Calculated properties

CaCo<sub>6</sub>O<sub>12</sub> (space group #12), temperature: 300 by r2SCAN+U → Γ<sub>4ph</sub>/Γ<sub>total</sub> of heat-carrying phonons at 300 K (r2SCAN+U, BTE) 5.2 %, phonon mean free path at 50% cumulative lattice thermal conductivity at 300 K (BTE, r2SCAN+U) 46.3 nm
Mg3VO4 (space group Pm-3m), temperature: 300, grain: 20 by r2SCAN+U → Γ<sub>4ph</sub>/Γ<sub>total</sub> of heat-carrying phonons at 300 K (r2SCAN+U, BTE) 8.4 %, phonon mean free path at 50% cumulative lattice thermal conductivity at 300 K (BTE, r2SCAN+U) 83.1 nm
MoF<sub>3</sub> (space group #155), temperature: 300 by r2SCAN+U → Γ<sub>4ph</sub>/Γ<sub>total</sub> of heat-carrying phonons at 300 K (r2SCAN+U, BTE) 18.2 %, phonon mean free path at 50% cumulative lattice thermal conductivity at 300 K (BTE, r2SCAN+U) 20.2 nm
Cu<sub>3</sub>MoO<sub>6</sub> (space group #205), temperature: 300 by r2SCAN+U → Γ<sub>4ph</sub>/Γ<sub>total</sub> of heat-carrying phonons at 300 K (r2SCAN+U, BTE) 22.0 %, phonon mean free path at 50% cumulative lattice thermal conductivity at 300 K (BTE, r2SCAN+U) 50.4 nm
CuMoO<sub>4</sub> (space group #14), temperature: 300 by r2SCAN+U → Γ<sub>4ph</sub>/Γ<sub>total</sub> of heat-carrying phonons at 300 K (r2SCAN+U, BTE) 32.3 %, phonon mean free path at 50% cumulative lattice thermal conductivity at 300 K (BTE, r2SCAN+U) 4.7 nm
AgPb<sub>2</sub>Mg<sub>2</sub>V<sub>3</sub>O<sub>12</sub> (space group #142), temperature: 300 by r2SCAN+U → Γ<sub>4ph</sub>/Γ<sub>total</sub> of heat-carrying phonons at 300 K (r2SCAN+U, BTE) 15.8 %, phonon mean free path at 50% cumulative lattice thermal conductivity at 300 K (BTE, r2SCAN+U) 2.8 nm
ilmenite-type MgMnO<sub>3</sub>, temperature: 300 by r2SCAN+U → Γ<sub>4ph</sub>/Γ<sub>total</sub> of heat-carrying phonons at 300 K (r2SCAN+U, BTE) 4.0 %, phonon mean free path at 50% cumulative lattice thermal conductivity at 300 K (BTE, r2SCAN+U) 59.2 nm
HgNiO<sub>2</sub> (space group #166), temperature: 300 by r2SCAN+U → Γ<sub>4ph</sub>/Γ<sub>total</sub> of heat-carrying phonons at 300 K (r2SCAN+U, BTE) 9.0 %, phonon mean free path at 50% cumulative lattice thermal conductivity at 300 K (BTE, r2SCAN+U) 61.8 nm